ZrTiO4 (110) (Pmc21), 3.6 Å film
functional: DFT (PBE)
electron affinity χ: 3.72 eV

t-BaSnF4, atomically thin sheet, 2 layers
functional: PBE+D3(BJ)
electron affinity χ: 2.12 eV